Simulation summary

rutile stannic oxide, substitutional Y on the Sn site (Y_Sn), charge 0, spin 1/2, about Cs symmetry, nucleus: Sn with 6 O at 1.99 to 2.15 Å, 2.15 Å from the atom with the most spin by r2SCAN on HSE06 geometries (remark: the isotropic part lacks core polarization) => Fermi contact term of the ¹¹⁹Sn hyperfine interaction 121 MHz, A_dip(¹¹⁹Sn) (A∥ = A_iso + 2A_dip) 4.57 MHz
diamond (carbon), B–Sn defect pair (B_C–Sn_C), charge 0, spin 1/2, about C3v symmetry, nucleus: Sn with 6 C at 1.89 to 2.56 Å and 1 B at 1.94 Å, part of the defect, 1.94 Å from the atom with the most spin by PBEsol on HSE06 geometries (remark: the isotropic part lacks core polarization) => Fermi contact term of the ¹¹⁹Sn hyperfine interaction -1262 MHz, A_dip(¹¹⁹Sn) (A∥ = A_iso + 2A_dip) -400 MHz
gallium(III) nitride, Li–Sn defect pair (Li_Ga–Sn_Ga), charge 0, spin 1/2, about C1 symmetry, nucleus: Sn with 4 N at 2.00 to 2.08 Å, part of the defect, 4.67 Å from the atom with the most spin by HSE06 hybrid DFT (remark: the isotropic part lacks core polarization) => Fermi contact term of the ¹¹⁹Sn hyperfine interaction 9.61 MHz, A_dip(¹¹⁹Sn) (A∥ = A_iso + 2A_dip) -0.80 MHz